DFT results

r2SCAN meta-GGA predicts that rhombohedral ZnMo3N6 (R3m) has a net magnetic moment μ of 0.00 μ_B/atom.
r2SCAN meta-GGA predicts that tetragonal Ba5CAs2 (I4/m) has a net magnetic moment μ of 0.04 μ_B/atom.
r2SCAN+rVV10 gives hexagonal Ni3PdSb3 (P63/mmc) a net magnetic moment μ of 0.00 μ_B/atom.
r2SCAN+rVV10 gives trigonal PtAlCrSe4 (P-3m1) (remark: the magnetic order is undecided) a net magnetic moment μ of 0.44 μ_B/atom.
r2SCAN meta-GGA gives tetragonal titanium disilicide (TiSi2) (I4/mmm) a net magnetic moment μ of 0.00 μ_B/atom.
r2SCAN+rVV10 gives CaAuSb (P63/mmc) a net magnetic moment μ of 0.00 μ_B/atom.
r2SCAN meta-GGA predicts that cubic VFe (Fd-3m) has a net magnetic moment μ of 0.49 μ_B/atom. Experimentally, VFe (CuZn type, Pm-3m) has a saturation moment per atom of 0.49 μB (0 K, ordered state).
r2SCAN meta-GGA predicts that monoclinic Na2Ba2GaGe2 (C2/m) has a net magnetic moment μ of 0.00 μ_B/atom.
optB86b-vdW predicts that triclinic SbI5Cl4 (P1) has a net magnetic moment μ of 0.00 μ_B/atom.
r2SCAN meta-GGA predicts that LiAl2Cr3O6(CO3)2 (R-3) (remark: the magnetic order is undecided) has a net magnetic moment μ of 0.15 μ_B/atom.
r2SCAN+rVV10 predicts that rhombohedral RhBO3 (R-3c) has a net magnetic moment μ of 0.00 μ_B/atom.
HSEsol predicts that monoclinic TiIr2O5 (Cc) has a net magnetic moment μ of 0.00 μ_B/atom.
r2SCAN+rVV10 predicts that monoclinic Ni3RuSb3 (C2/m) has a net magnetic moment μ of 0.00 μ_B/atom.
r2SCAN+U+rVV10 predicts that monoclinic FeAl2Br8 (C2/m) has a net magnetic moment μ of 0.00 μ_B/atom.
r2SCAN+rVV10 predicts that orthorhombic BiAsS3 (P212121) has a net magnetic moment μ of 0.00 μ_B/atom.
r2SCAN meta-GGA predicts that Eu3Cu2Se4 (R-3m) (remark: the magnetic order is undecided) has a net magnetic moment μ of 2.33 μ_B/atom.
r2SCAN meta-GGA gives monoclinic Mn3IrCu2 (C2/m) a net magnetic moment μ of 0.00 μ_B/atom.
r2SCAN meta-GGA gives tetragonal ScCrSi (P4/nmm) a net magnetic moment μ of 0.00 μ_B/atom.
r2SCAN meta-GGA predicts that rhombohedral Fe2Co2Rh (R-3m) has a net magnetic moment μ of 2.14 μ_B/atom.
r2SCAN+rVV10 predicts that monoclinic Cu3Al (C2) has a net magnetic moment μ of 0.00 μ_B/atom.
r2SCAN+rVV10 predicts that rhombohedral CuGe2Sb2 (R-3m) has a net magnetic moment μ of 0.00 μ_B/atom.
r2SCAN meta-GGA gives orthorhombic Ti5WB9 (Cmcm) a net magnetic moment μ of 0.00 μ_B/atom.
r2SCAN+U+rVV10 predicts that orthorhombic Bi2Co2O5 (Ima2) has a net magnetic moment μ of 0.00 μ_B/atom.
r2SCAN meta-GGA gives trigonal Pt3C (P-3m1) a net magnetic moment μ of 0.00 μ_B/atom.